First-principles data

According to r2SCAN+U, a (010) slab of MoFe2O6 [Pbcn, #60] has a specific surface energy of 0.84 J/m².
According to r2SCAN+rVV10, a (110) slab of Ta2AcO6 [P4/mmm, #123] has a specific surface energy of 1.28 J/m².
According to r2SCAN+rVV10, a (100) slab of Cd2Se3S [Pc, #7] has a specific surface energy of 0.44 J/m².
According to r2SCAN, the (11-1) surface of ScTiO2(BO3) [Cc] has a specific surface energy of 1.21 J/m².
At the r2SCAN level, a (010) slab of GaLaBaO4 [P212121, #19] shows a specific surface energy of 1.09 J/m².
At the r2SCAN+rVV10 level, a (110) slab of Ta3Bi2Te5 [I-43m, #217] (remark: may be polar) shows a specific surface energy of 0.94 J/m².
At the r2SCAN level, a (010) slab of ZrHf2N [Cmmm, #65] shows a specific surface energy of 2.57 J/m².
At the r2SCAN+U level, the (01-12) surface of Ni3SiO6 [R3] (remark: may be polar) shows a specific surface energy of 1.42 J/m².
At the r2SCAN+rVV10 level, a (112) slab of Sn4MgTe5 [I4/m, #87] shows a specific surface energy of 0.36 J/m².
According to r2SCAN, a (110) slab of BeZn2Te3 [Cmc21, #36] has a specific surface energy of 0.31 J/m².
According to r2SCAN+U, a (010) slab of MnLu2BaO5 [Pnma, #62] has a specific surface energy of 1.20 J/m².
According to r2SCAN, a (110) slab of In3SeS3 [I-43m, #217] has a specific surface energy of 0.26 J/m².
According to r2SCAN, the (211) surface of Nb6Si5 [Ibam] has a specific surface energy of 2.27 J/m².
At the r2SCAN level, a (120) slab of AlInY4Si4 [P4/m, #83] shows a specific surface energy of 1.11 J/m².
At the r2SCAN+rVV10 level, a (310) slab of SnY5S4 [I4/m, #87] shows a specific surface energy of 0.78 J/m².
At the PBEsol level, a (011) slab of AlMnCaF7 [P2/m, #10] shows a specific surface energy of 0.38 J/m².
According to r2SCAN, a (110) slab of Be2Si9S20 [P-42m, #111] has a specific surface energy of 0.14 J/m².
According to r2SCAN+rVV10, the (100) surface of MgNb2O4 [Pnnm] (remark: may be polar) has a specific surface energy of 2.17 J/m².
At the r2SCAN level, a (201) slab of Ti4C3 [Cmmm, #65] shows a specific surface energy of 1.84 J/m².
At the r2SCAN+rVV10 level, a (0001) slab of IrPt2Te4 [R-3m, #166] shows a specific surface energy of 0.37 J/m².
According to r2SCAN, a (111) slab of Re6Ba4O19 [I23, #197] has a specific surface energy of 1.03 J/m².
According to r2SCAN+rVV10, a (10-1) slab of In3AsTe3 [Cm, #8] (remark: perhaps lowered by a distortion) has a specific surface energy of 0.51 J/m².
At the r2SCAN level, a (010) slab of PdAg2O3 [Cm, #8] (remark: may be polar) shows a specific surface energy of 0.75 J/m².
According to r2SCAN+rVV10, a (121) slab of Ga5P3Se3 [Pmm2, #25] has a specific surface energy of 0.90 J/m².